Simulation summary

TiPt2O6 in Pnnm by r2SCAN+U => BTE-calculated LTC along the a axis at 300 K using r2SCAN+U 13.38 W m-1 K-1, κ_lat,b (300 K, BTE, r²SCAN+U) 16.69 W m-1 K-1, c-axis lattice thermal conductivity at 300 K from the Boltzmann transport equation with r2SCAN+U 40.80 W m-1 K-1, r2SCAN+U Boltzmann-transport lattice thermal conductivity κl along the highest-κ direction at 300 K 40.80 W m-1 K-1, thermal-conductivity-weighted median phonon mean free path Λ50 at 300 K (Boltzmann transport, r2SCAN with Hubbard U) 71.8 nm, average lattice thermal conductivity of the isotopically pure crystal at 300 K (BTE, r2SCAN+U) 23.78 W m-1 K-1
MnMgS2 in Pmn2_1 by HSE06 => theoretical band-gap energy 3.72 eV
Sb4TeSe5 in P21/m, (301) surface by r2SCAN+rVV10 => E_surf 0.26 J m-2
WAlLaO6 in P312 by HSE06 => theoretical Eg^dir 4.60 eV
ordered In0.25Ga0.75Sb in P-43m by r2SCAN+rVV10 => LTC in the direction of easiest heat flow at 300 K from the phonon Boltzmann equation at the r2SCAN level 17.40 W m-1 K-1
Pt3BaSi in P4mm by PBEsol => ρ 13.01 g/cm3, energy above the lowest-energy combination of other phases 8 meV per atom, density of states at the Fermi level 0.16 per eV per atom
SbSiTe3 in P-31c by HSE06+D3 => ΔHf -0.12 eV atom⁻¹
CuLi2Sb in P6_3/mmc by Boltzmann equation in the hybrid HSE06 => relative coherence contribution to the lattice thermal conductivity at 300 K (BTE, HSE06) 2.80 %, mean fractional phonon linewidth ⟨Γ/ω⟩ at T = 300 K from HSE06 3.9 %
GeSiB2As4O13 in P1 by HSE06, of the electrons alone, at long wavelengths => n_max − n_min 0.142, refraction index 1.519
AlN in R-3c by r²SCAN => ρ 2.14 g/cm3, energy above the lowest-energy combination of other phases 602 meV per atom, E_coh 5.22 eV atom⁻¹; vs lab value: AlN (P63mc): cohesive energy = 5.76 eV per atom (heats of formation); AlN (wurtzite, P63mc): density = 3.2 g/cm³ (technical-grade ceramic, approximate guide value)
WInBaKO6 in F-43m by r²SCAN => net magnetization 0.00 Bohr magnetons per atom
ordered Ge0.75Si0.25S2 in P-42m by r2SCAN+rVV10 => cell volume per atom 21.9 Å³ per atom
In2CsSbAs in Pmmn by r2SCAN+rVV10 => compression modulus 24 GPa
Be4SiP4 in P-43m, (111) surface by r²SCAN => E_surf 0.98 J m-2
bcc SF6 in Im-3m by HSE06 with spin-orbit coupling => difference between the minimum direct gap and the fundamental gap (HSE06+SOC) 0.00 eV, valley splitting energy at the top of the valence band with the HSE06 hybrid functional 0.000 meV, HSE06 Rashba fraction of the CBM spin texture 0.00 %, proportion of Rashba-type spin texture at the VB edge calculated with HSE06 0.00 %
(100) LuGG garnet surface by r2SCAN+rVV10 (remark: may be polar) => E_surf 1.97 J m-2